Fe5Ge2 (C2/m, monoclinic)
functional: DFT-r2SCAN
bulk modulus: 144 GPa

Ca2Mn2Ge2N (C2/m, monoclinic)
functional: DFT-r2SCAN
bulk modulus: 72 GPa

15R-BaMnO3 (R-3m)
functional: r2SCAN+U
bulk modulus: 108 GPa

Zr3NiIr2ZnAl2 (Amm2, orthorhombic)
functional: DFT-r2SCAN
bulk modulus: 164 GPa